Compound, System, Functional, Volume [Å³ per atom]
high-temperature BaSiO₃, "biaxial ε∥ = -3.6%, (100) plane", r²SCAN, 15.3